Crystal; Symmetry; Theory; Result
Ag2CdSnSe4; No. 6; r²SCAN+rVV10; "Ag 4d PDOS at E_F (states/eV/Ag atom) 0.030; Cd 4d PDOS at E_F (states/eV/Cd atom) 0.006; Sn 5s PDOS at E_F (states/eV/Sn atom) 0.015; Sn 5p PDOS at E_F (states/eV/Sn atom) 0.014; Se 4p PDOS at E_F (states/eV/Se atom) 0.065"
NASICON-type Na4Fe2(PO4)3; -; r²SCAN+U; "nearest-neighbour P–O distance 1.54 Å; nearest-neighbour Fe–O distance 2.01 Å; nearest-neighbour Na–O distance 2.38 Å"
MgPt7Sn2P2; No. 139; r²SCAN; "avg. Bader vol. (Mg) 5.0 Å3; avg. Bader vol. (Pt) 20.5 Å3; avg. Bader vol. (Sn) 20.5 Å3; avg. Bader vol. (P) 15.0 Å3"
Sr3Zr2O7; No. 139; HSE06; "calculated min. direct gap 5.04 eV; calculated energy gap including spin-orbit interaction 4.75 eV"
C16H18O3; No. 4; r²SCAN+rVV10; "bulk-to-shear modulus ratio 1.85; longitudinal wave velocity 4.21 km/s; transverse sound velocity 2.36 km/s; average acoustic velocity 2.63 km/s; T_D 390 K; minimum lattice thermal conductivity 1.2 W m⁻¹ K⁻¹"
Pd9Cu2Au; P4/mmm; r²SCAN; "ρλ product along the least favorable axis 8.75 ×10⁻¹⁶ Ω m²; transport spin polarization 2 %"
UCuAsN; P4/nmm; r²SCAN; "principal EFG component V_zz at the Cu site 1.02 ×10²¹ V/m²; EFG asymmetry parameter η at the Cu site 0.00; magnitude of the Cu quadrupole coupling constant 5.44 MHz; highest nuclear quadrupole resonance frequency of copper 2.72 MHz; principal EFG component V_zz at the As site 2.31 ×10²¹ V/m²; EFG asymmetry parameter η at the As site 0.00"
BaTl2; No. 194; r²SCAN; "unscreened intraband plasma energy 1.84 eV; lowest of the three principal unscreened plasma energies 1.40 eV; lowest-energy plasmon 8.60 eV; Q_LSP (−ε′/ε″) at 633 nm 0.50; total solar absorptance of an opaque surface 39 %; T_vis of a 10 nm film 26 %"
Cs2K2IrO4; No. 12; r²SCAN; "Cs 5p PDOS per atom integrated over occupied states 5.9; occupied Cs 5p band center relative to the valence band maximum -8.89 eV; K 3p PDOS per atom integrated over occupied states 5.9; occupied K 3p band center relative to the valence band maximum -14.18 eV; Ir 5d PDOS per atom integrated over occupied states 6.7; occupied Ir 5d band center relative to the valence band maximum -3.77 eV"
CaGa5; I4/mmm; r²SCAN; "plasma frequency 5.16 eV; v_F,rms 9.46 ×10⁵ m/s; electrical resistivity times electron MFP 18.9 ×10⁻¹⁶ Ω m²; ħω_p,min 1.46 eV; maximum plasma frequency 6.23 eV; best-axis ρλ 13.2 ×10⁻¹⁶ Ω m²"
AgCuNi2F8; No. 65; r²SCAN+U; mass per unit volume 5.07 g/cm³
Zr2FePdSb2; No. 122; r²SCAN; "principal EFG component V_zz at the Sb site -3.50 ×10²¹ V/m²; EFG asymmetry parameter η at the Sb site 0.84; magnitude of the Sb quadrupole coupling constant 45.9 MHz; highest nuclear quadrupole resonance frequency of antimony 12.5 MHz"
MgSb3; No. 63; r²SCAN+rVV10; "interband ε_2 at 3 eV 13; interband ε_2 at 5 eV 7.6"
NASICON-type NaSn2(PO4)3; No. 148; r²SCAN; "Sn 5s PDOS per atom integrated over occupied states 0.6; occupied Sn 5s band center relative to the valence band maximum -8.21 eV; Sn 5p PDOS per atom integrated over occupied states 0.9; occupied Sn 5p band center relative to the valence band maximum -5.59 eV; P 3p PDOS per atom integrated over occupied states 1.0; occupied P 3p band center relative to the valence band maximum -4.89 eV"
Ca2Sb2S5; No. 14; r²SCAN+rVV10; "m_h* along c 0.22 m_e; hole eff. mass (b direction) 0.43 m_e"
TeS7Cl2; No. 62; HSE06; "calculated min. direct gap 3.01 eV; calculated energy gap including spin-orbit interaction 2.92 eV; calculated direct band gap with SOC 2.94 eV"